Calculated properties

vdW-DF predicts that a free-standing 2D crystal of monoclinic SnPtSe4 in C2/m, monoclinic (1-layer) has an ionization energy of 5.8 eV.